{"compound": "As substituting for Si at the Σ7 (321)[-111] symmetric tilt grain boundary in diamond-cubic Si", "system": "substituting for Si 1.0 Å from the boundary plane, charge 0, one solute atom per 1.66 nm²", "method": "DFT (r2SCAN)", "remark": "not checked against measurements; a carrier is delocalized, so it depends on the cell's size", "energy change on moving the solute from a substitutional site in bulk Si to the segregation site [eV]": -0.12}